compound  symmetry  system  theory  remark  result
a single Mg adatom on bare GaAs(110)  -  -  r2SCAN+rVV10  -  d$_{min}$(adatom–Ga) at the lowest-energy adsorption site 2.59 Å; adatom height at the lowest-energy site, relative to the outermost atom of the clean surface 0.80 Å; q$_{Bader}$ at the most stable adsorption site 1.38 e; adatom local spin magnetic moment, magnitude, by Hirshfeld analysis at the energetically most favorable site 0.00 Bohr magnetons
Co(CO)2 adsorbed on Al/Co-terminated CoAl(110) precovered with 6.6 Al(CH3) per nm²  -  0.91 nm² cell  optB88-vdW//rev-vdW-DF2  the same calculation in rev-vdW-DF2 missed its lab check on clean surfaces; the layer rearranges into a higher form than its reference, and a lower one may exist; an adsorbed state may be short-lived  formation energy referenced to solid Co and gas-phase CH$_4$, H$_2$O and H$_2$ 2.37 eV
alpha-quartz germanium dioxide  P3$_1$21  Mg-for-Ge substitution, spin state with total moment 1 μB for defect charge +1 and 0 μB for defect charge 0  HISS  it has rearranged away from the named sites; the same atoms are lower as another defect; from an extrapolated curve; such barriers missed their lab check, and real ones can be far lower  classical h⁺ capture barrier (CCD curve crossing, q$_{initial}$ = 0) 0.15 eV
bare Mo(110)  -  band of the C-H stretch of CH bonded to two C and Co (the lower in wavenumber of 2 such; 2 modes per cell) at the reacting site after the step CoCp(CO)2 → Co(C5H5)(CO)* + CO*, 1.1 nm² cell  r2SCAN+rVV10  the product may have lower forms  average length of the stretching bonds 1.085 Å; bond-projected interatomic force constant in Cartesian coordinates 32.6 eV/Å²
Si3≡Si• dangling bond near the HfO$_2$/Si(001) interface  -  0.6 Å into the Si from interface 1, the upper (001) face of Si against HfO2, total charge 0, reaction: Si• + NH3 → Si-NH2 + H  r2SCAN+rVV10  one path at one site in one model; the bonds that change differ from those named; the released atom ends up bonded, not free; the products have a lower arrangement; not checked against measurements  reverse reaction barrier 0.81 eV
V_Al defect in the interface region of Al$_2$O$_3$ on Al$_{0.25}$Ga$_{0.75}$N(0001)  -  Al$_{0.25}$Ga$_{0.75}$N side of interface 1, the Ga-face (0001) of Al$_{0.25}$Ga$_{0.75}$N facing Al$_2$O$_3$, 0.8 Å in, 3 N and 1 O neighbours  TASK  one site in one model; includes a wider rearrangement of the stack; not converged with the cell's size; the same calculation in HSE06 missed its lab check  defect transition level (+2/+1) above E$_V$ of Al$_{0.25}$Ga$_{0.75}$N 1.24 eV; defect transition level (+1/-1) above E$_V$ of Al$_{0.25}$Ga$_{0.75}$N 1.35 eV
a free-standing (100) film of 6 cation layers cut from polar orthorhombic (Pca21) Hf0.5Zr0.5O2  -  polar axis c, Hf and Zr in alternate planes, 1×2 cell, bare, doped with 1 Mg for Hf and 1 O vacancy per 51 Å² cell, dopants in the outermost cation layer at the face with the lower vacuum level before doping  r2SCAN+rVV10  not checked against measurements  mean effective co-ordination number of magnesium 3.8; average bond length around magnesium 1.934 Å; ⟨q$_{Bader}$⟩ of Mg 1.66 e; minimum distance between Mg and the oxygen vacancy 2.88 Å; average change in host bond vectors far from the dopant sites 0.01 Å
gas-phase dissociative ionization e⁻ + MnCp(CO)2(NCMe) → MnCp(CO)2⁺ + MeCN + 2 e⁻  -  NCMe: acetonitrile  ωB97M-V//ωB97X-D3(BJ)  not checked against measurements; a ground state's spin is unsure  thermochemical threshold at 0 K 7.59 eV
Ru(0001), with a quarter layer of O in hcp hollows (2×2)  -  F atom (bonded to Si; one of 2 alike) of intact adsorbed SiF2, coverage 0.99 per nm²  r2SCAN+rVV10  a bond of the surface opens  d(F–Si) 1.59 Å; height relative to the topmost heavy atom of the surface before adsorption 1.9 Å
Sb_6 adsorbed on the (2×1) O/W(110) surface with 0.50 ML O in triply coordinated sites  -  lowest-lying isomer found, unreacted with the support  PBEsol  the same calculation in r2SCAN+rVV10 missed its lab check; a larger cell may hold a lower, longer shape; the flat form isn't level  fragmentation energy, N → 4 + 2 atoms, both fragments adsorbed -0.04 eV
single Co adatom on Cu(111) with both in-plane lattice constants reduced by 3%  -  -  r2SCAN+rVV10  -  d$_{min}$(adatom–Cu) at the lowest-energy adsorption site 2.37 Å; adatom height at the lowest-energy site, relative to the outermost atom of the clean surface 1.84 Å; q$_{Bader}$ at the most stable adsorption site 0.25 e; adatom local spin magnetic moment, magnitude, by Hirshfeld analysis at the energetically most favorable site 2.09 Bohr magnetons; energy in the hcp hollow less that in the fcc hollow 0.017 eV
6-layer WS$_2$ with the layer registry AbA/BcB/AbA/CaC/AbA/BcB  -  stacking written from the bottom layer up, anion sites capitalized  rev-vdW-DF2  not checked against measurements  average electrostatic potential at the atoms of layer 2 relative to those of layer 1 (layers numbered from the bottom) -51.4 mV; average electrostatic potential at the atoms of layer 3 relative to those of layer 2 (layers numbered from the bottom) 60.3 mV; average electrostatic potential at the atoms of layer 4 relative to those of layer 3 (layers numbered from the bottom) 60.7 mV; average electrostatic potential at the atoms of layer 5 relative to those of layer 4 (layers numbered from the bottom) -60.8 mV; average electrostatic potential at the atoms of layer 6 relative to those of layer 5 (layers numbered from the bottom) -68.8 mV
the reaction SiH3Cl* → SiH2Cl* + H* on Si-terminated Mo3Si(110) precovered with 7.4 Br per nm²  -  1.35 nm² cell  harmonic transition-state theory on optB88-vdW//rev-vdW-DF2  the same calculation in rev-vdW-DF2 missed its lab check on clean surfaces' barriers; the layer rearranges into a higher form than its reference, and a lower one may exist  log10 of the forward rate coefficient in s⁻¹ at 200 °C 0.2; log10 of the forward rate coefficient in s⁻¹ at 300 °C 2.1; log10 of the forward rate coefficient in s⁻¹ at 400 °C 3.4; 300 °C reverse rate constant per site at unit coverages, log10(k/s⁻¹) 9.9; decadic logarithm of the reactive sticking coefficient at 300 °C in the absence of blocking by the layer -10.0
Rh(acac)(CO)2 adsorbed on Rh(100)  -  acac: acetylacetonate  RPBE//rev-vdW-DF2  the same calculation in rev-vdW-DF2 missed its lab check  binding energy to the surface (negative if bound) -1.32 eV; formation energy referenced to solid Rh and gas-phase CH$_4$, H$_2$O and H$_2$ 9.08 eV
monoclinic hafnium oxide  P2$_1$/c  Cu in an interstitial position, q = +1, without phonon-carrier scattering, orientational average  HSE06 (partly with r2SCAN force constants) + T-matrix and Boltzmann transport  the same calculation in r2SCAN missed its lab check on dopants that give free carriers; the defect's scattering is probably a little low; the host's anharmonic force constants fit less well than usual; rough, as an atom is too loosely held to be harmonic  critical defect density n$_c$ for a 10% loss of lattice thermal conductivity (LTC) at room temperature 6.2e+19 per cm³
TiN (titanium nitride)  Fm-3m  (100) cleavage with Nb replacing Ti atoms at the fracture plane, areal density of Nb 2.79 per nm² (1 every 4 planar primitive cells), neutral cell, cut across a 2.12 Å interlayer gap, mixed Ti/N termination on each face  r2SCAN  not checked against measurements  change in relaxed work of separation per Nb atom (bulk-to-surface segregation energy, negative if embrittling) -0.21 eV; relative change in relaxed cleavage energy compared with the pristine crystal -3.2 %; ideal work of separation to form two relaxed surfaces 2.86 J m⁻²
cell of 16 CaO formula units in the NaCl structure with 4 Sr substituting for Ca  -  one quasi-random cell, stress-free, space group Fmm2, pseudocubic axes a ≤ b ≤ c  PBEsol on r2SCAN+rVV10 geometries  not checked against measurements  mean Z*$_{aa}$(Ca) 2.36 e; average Z*$_{bb}$(Ca) 2.36 e; Born effective charge along c averaged over all Ca ions 2.34 e; mean Z*$_{aa}$(Sr) 2.47 e; average Z*$_{bb}$(Sr) 2.47 e; Born effective charge along c averaged over all Sr ions 2.52 e
aqueous cleavage of the Si-Ge bond of Si(OH)-Ge at a corner of a ten-atom cage cut from silicon and capped with H, as on a (111) face, with Si elsewhere (a cluster model of SiGe) by F⁻  -  3 extra explicit H2O, [etchant] = 1 M, associative pathway  r2SCAN-D4/SMD//B3LYP-D4  this method missed its lab check; the change with temperature is unreliable; ωB97M-V's barriers for Ge and SiGe are far above those from measured etch rates  common logarithm of the transition-state theory (TST) rate per bond per second in 1 molar etchant at 80 °C 5.2
H$_{12}$Si$_{108}$ model of a-Si:H with 10% H  -  reaction Si-Si + H2S → Si-SH + H-Si of one molecule with one Si-Si bond, avg. over 3 typical bond sites  PBE0-D3(BJ) on r2SCAN+rVV10 geometries  barely checked against measurements; a learned potential made the glass; some cells of the glass have a lower form; probably about 0.2 eV too low, to judge by coupled cluster on molecules; many such bonds gave no path; at some sites the attacked bond doesn't fully break  transition state energy E$_{TS}$ (referenced to the free gas and pristine glass) 1.74 eV
amorphous Ga-Zn oxide (Ga:Zn = 1:2)  -  Ga atom (with a share of the trapped electrons; neighbours O at 1.89, 2.01 and 2.04 Å; nearest metal Zn at 2.61 Å; 1.65 Å from the defect) at an O vacancy holding one H (charge -1; as H on metal; the missing O was bonded to 1 Ga and 3 Zn; nearest metals Ga at 1.7 Å, Zn at 1.9 Å, Zn at 2.1 Å, Zn at 2.3 Å and Ga at 3.5 Å)  r2SCAN  not checked against measurements; a learned potential made the glass; metals trap two of the electrons, and in HSE06 such forms are almost never as stable as charge +1; without the cell's charged background, about 0.2 eV higher per unit of positive charge; with the core hole its sign may differ  initial-state contribution to the Ga 1s binding energy shift from the average over Ga atoms in the defect-free film 0.07 eV; initial-state gallium 1s core-electron binding energy minus that of the same atom without the defect -0.44 eV
1T-hafnium disulfide  P-3m1  Sr-for-Hf substitution  DD-RSH-CAM  -  charge-state transition level (2+/0) referenced to the VBM 0.73 eV; charge-state transition level (2+/0) under the CBM 1.34 eV; charge-state transition level (0/2−) referenced to the VBM 0.97 eV; charge-state transition level (0/2−) under the CBM 1.10 eV
Ta$_2$AlC  P6$_3$/mmc  vacancy-mediated Sb diffusion, on the Al sublattice, in a pair with one Al vacancy  PBEsol on r2SCAN geometries  the same calculation in r2SCAN missed its lab check  E$_a$ for diffusion at constant c$_v$ 0.29 eV
amorphous Ga-Zn oxide (Ga:Zn = 1:1)  -  O atom (bonded to 1 Ga and 3 Zn; 3.85 Å from the defect) at an O vacancy with one H 2.2 Å away (charge -1; as H on metal; the missing O was bonded to 1 Ga and 3 Zn; the metals nearest to the vacant site are Ga at 1.5 Å, Zn at 1.7 Å, Zn at 1.8 Å, Zn at 2.0 Å and Ga at 3.3 Å)  r2SCAN  not checked against measurements; a learned potential made the glass; metals trap two of the electrons; without the cell's charged background, about 0.2 eV higher per unit of positive charge; with the core hole its sign may differ  initial-state contribution to the O 1s binding energy shift from the average over O atoms in the defect-free film 0.35 eV; initial-state oxygen 1s core-electron binding energy minus that of the same atom without the defect 0.08 eV
amorphous multicomponent oxide with In, Ga and Zn cations in a mole ratio of 3:1:2  -  Zn atom (bonded to 4 O; 3.41 Å from the defect) at an O vacancy (charge +2; the missing O was bonded to 2 In, 1 Ga and 1 Zn; nearest metals In at 1.9 Å, Ga at 2.0 Å, In at 2.6 Å, In at 2.9 Å and Zn at 3.2 Å)  LAK on r2SCAN geometries  such values missed their lab check; a learned potential made the glass; includes a lasting rearrangement of the glass  ⁶⁷Zn quadrupolar coupling constant C_Q -24.4 MHz